First-principles data

RhPdSi$_{2}$ (space group No. 26)
functional: DFT-r2SCAN
Rh 4d orbital occupancy per atom: 8.4
centroid of the occupied Rh 4d PDOS (E$_{F}$ = 0): -3.51 eV
Pd 4d orbital occupancy per atom: 9.2
centroid of the occupied Pd 4d PDOS (E$_{F}$ = 0): -4.37 eV
Si 3p orbital occupancy per atom: 2.7
centroid of the occupied Si 3p PDOS (E$_{F}$ = 0): -4.33 eV

IrGe (space group No. 194)
functional: DFT-r2SCAN
Ir 5d orbital occupancy per atom: 8.1
centroid of the occupied Ir 5d PDOS (E$_{F}$ = 0): -3.06 eV
Ge 4s orbital occupancy per atom: 1.4
centroid of the occupied Ge 4s PDOS (E$_{F}$ = 0): -9.49 eV
Ge 4p orbital occupancy per atom: 2.6
centroid of the occupied Ge 4p PDOS (E$_{F}$ = 0): -4.35 eV

Y6AlSb2 (space group P-62m)
functional: r2SCAN+rVV10
Sb 5p orbital occupancy per atom: 3.9
centroid of the occupied Sb 5p PDOS (E$_{F}$ = 0): -3.31 eV

Cs$_{2}$Np$_{2}$O$_{7}$ (space group No. 12)
functional: r2SCAN+U
Cs 5p orbital occupancy per atom: 5.9
band center ε_5p − E$_{VBM}$ of occupied Cs states: -6.90 eV
Np 6d orbital occupancy per atom: 1.7
band center ε_6d − E$_{VBM}$ of occupied Np states: -3.27 eV
Np 5f orbital occupancy per atom: 3.6
band center ε_5f − E$_{VBM}$ of occupied Np states: -1.54 eV

Cs$_{2}$ZnPo$_{2}$ (space group No. 72)
functional: r2SCAN+rVV10
Cs 5p orbital occupancy per atom: 6.0
band center ε_5p − E$_{VBM}$ of occupied Cs states: -8.67 eV
Zn 3d orbital occupancy per atom: 10
band center ε_3d − E$_{VBM}$ of occupied Zn states: -6.46 eV
Po 6p orbital occupancy per atom: 5.2
band center ε_6p − E$_{VBM}$ of occupied Po states: -1.09 eV

gasparite-(La) (LaAsO$_{4}$)
functional: DFT-r2SCAN
As 4p orbital occupancy per atom: 1.2
band center ε_4p − E$_{VBM}$ of occupied As states: -4.19 eV
O 2p orbital occupancy per atom: 4.9
band center ε_2p − E$_{VBM}$ of occupied O states: -1.87 eV

Y$_{6}$C$_{2}$SeS$_{3}$ (space group No. 12)
functional: DFT-r2SCAN
Y 4d orbital occupancy per atom: 2.0
C 2p orbital occupancy per atom: 3.4
centroid of the occupied C 2p PDOS (E$_{F}$ = 0): -2.13 eV
Se 4p orbital occupancy per atom: 4.6
centroid of the occupied Se 4p PDOS (E$_{F}$ = 0): -4.90 eV
S 3p orbital occupancy per atom: 4.7

RhAsO$_{4}$ (space group No. 65)
functional: DFT-r2SCAN
O 2p orbital occupancy per atom: 4.8
centroid of the occupied O 2p PDOS (E$_{F}$ = 0): -5.16 eV

La$_{3}$CoBi (space group No. 140)
functional: r2SCAN+rVV10
Bi 6s orbital occupancy per atom: 1.7
centroid of the occupied Bi 6s PDOS (E$_{F}$ = 0): -10.96 eV
Bi 6p orbital occupancy per atom: 3.7
centroid of the occupied Bi 6p PDOS (E$_{F}$ = 0): -2.56 eV

SrMgPaN3 (space group P21/m)
functional: DFT-r2SCAN
Pa 6d orbital occupancy per atom: 2.2
band center ε_6d − E$_{VBM}$ of occupied Pa states: -2.39 eV
Pa 5f orbital occupancy per atom: 1.6
band center ε_5f − E$_{VBM}$ of occupied Pa states: -1.07 eV
N 2p orbital occupancy per atom: 4.3
band center ε_2p − E$_{VBM}$ of occupied N states: -1.47 eV

KLi$_{3}$Pa$_{4}$O$_{12}$ (space group No. 204)
functional: DFT-r2SCAN
K 3p orbital occupancy per atom: 5.9
band center ε_3p − E$_{VBM}$ of occupied K states: -11.68 eV
Pa 6d orbital occupancy per atom: 1.6
band center ε_6d − E$_{VBM}$ of occupied Pa states: -2.70 eV
Pa 5f orbital occupancy per atom: 1.5
band center ε_5f − E$_{VBM}$ of occupied Pa states: -1.43 eV

Cs$_{2}$ThO$_{3}$ (space group No. 12)
functional: DFT-r2SCAN
O 2p orbital occupancy per atom: 4.9
band center ε_2p − E$_{VBM}$ of occupied O states: -1.08 eV

RbHg$_{5}$Br$_{11}$ (space group No. 12)
functional: r2SCAN+rVV10
Rb 4p orbital occupancy per atom: 6.0
band center ε_4p − E$_{VBM}$ of occupied Rb states: -9.25 eV
Hg 5d orbital occupancy per atom: 9.9
band center ε_5d − E$_{VBM}$ of occupied Hg states: -5.63 eV
Br 4p orbital occupancy per atom: 5.5
band center ε_4p − E$_{VBM}$ of occupied Br states: -1.42 eV

Sc5Ir4Au (space group P4/mmm)
functional: DFT-r2SCAN
Sc 3d orbital occupancy per atom: 1.9
centroid of the occupied Sc 3d PDOS (E$_{F}$ = 0): -2.86 eV
Ir 5d orbital occupancy per atom: 8.1
centroid of the occupied Ir 5d PDOS (E$_{F}$ = 0): -3.03 eV
Au 5d orbital occupancy per atom: 9.6
centroid of the occupied Au 5d PDOS (E$_{F}$ = 0): -5.24 eV

Pr$_{5}$Rh$_{4}$Sn$_{10}$ (space group No. 127)
functional: DFT-r2SCAN
Sn 5p orbital occupancy per atom: 2.6
centroid of the occupied Sn 5p PDOS (E$_{F}$ = 0): -2.65 eV

Y5Mo2O12 (space group Pmn21)
functional: r2SCAN+U
Y 4d orbital occupancy per atom: 1.1
band center ε_4d − E$_{VBM}$ of occupied Y states: -3.64 eV
Mo 4d orbital occupancy per atom: 3.7
band center ε_4d − E$_{VBM}$ of occupied Mo states: -4.54 eV
O 2p orbital occupancy per atom: 4.9
band center ε_2p − E$_{VBM}$ of occupied O states: -3.42 eV

wurtzite AlP (space group P63mc)
functional: DFT-r2SCAN
Al 3p orbital occupancy per atom: 1.7
P 3p orbital occupancy per atom: 4.0
band center ε_3p − E$_{VBM}$ of occupied P states: -2.53 eV

GdMo$_{2}$SbO$_{9}$ (space group No. 15)
functional: DFT-r2SCAN
Gd 5d orbital occupancy per atom: 1.1
band center ε_5d − E$_{VBM}$ of occupied Gd states: -3.39 eV
Gd 4f orbital occupancy per atom: 7.0
band center ε_4f − E$_{VBM}$ of occupied Gd states: -2.63 eV
Mo 4d orbital occupancy per atom: 3.4
band center ε_4d − E$_{VBM}$ of occupied Mo states: -4.26 eV

Li4Co3Fe(PO4)4 (space group Pm)
functional: r2SCAN+U
Co 3d orbital occupancy per atom: 7.2
band center ε_3d − E$_{VBM}$ of occupied Co states: -3.45 eV
Fe 3d orbital occupancy per atom: 6.2
band center ε_3d − E$_{VBM}$ of occupied Fe states: -3.18 eV
P 3p orbital occupancy per atom: 1.1
band center ε_3p − E$_{VBM}$ of occupied P states: -6.98 eV

AgTe$_{2}$Se (space group No. 107)
functional: r2SCAN+rVV10
Se 4p orbital occupancy per atom: 4.3
centroid of the occupied Se 4p PDOS (E$_{F}$ = 0): -3.67 eV

wolframite-type MgMoO$_{4}$
functional: DFT-r2SCAN
Mo 4d orbital occupancy per atom: 3.3
band center ε_4d − E$_{VBM}$ of occupied Mo states: -4.14 eV
O 2p orbital occupancy per atom: 4.9
band center ε_2p − E$_{VBM}$ of occupied O states: -2.34 eV

Cs$_{3}$Tl$_{2}$InCl$_{6}$ (space group No. 12)
functional: r2SCAN+rVV10
Cs 5p orbital occupancy per atom: 6.0
band center ε_5p − E$_{VBM}$ of occupied Cs states: -7.41 eV
Tl 6s orbital occupancy per atom: 1.9
band center ε_6s − E$_{VBM}$ of occupied Tl states: -3.59 eV
Tl 6p orbital occupancy per atom: 0.7
In 5s orbital occupancy per atom: 1.9

Sc3Al (space group Pm-3m)
functional: DFT-r2SCAN
Sc 3d orbital occupancy per atom: 1.9
centroid of the occupied Sc 3d PDOS (E$_{F}$ = 0): -1.09 eV
Al 3p orbital occupancy per atom: 2.8
centroid of the occupied Al 3p PDOS (E$_{F}$ = 0): -1.84 eV

LaY (space group No. 59)
functional: DFT-r2SCAN
La 5d orbital occupancy per atom: 2.4
centroid of the occupied La 5d PDOS (E$_{F}$ = 0): -0.99 eV
La 4f orbital occupancy per atom: 0.1
centroid of the occupied La 4f PDOS (E$_{F}$ = 0): -0.53 eV
Y 4d orbital occupancy per atom: 1.9
centroid of the occupied Y 4d PDOS (E$_{F}$ = 0): -0.87 eV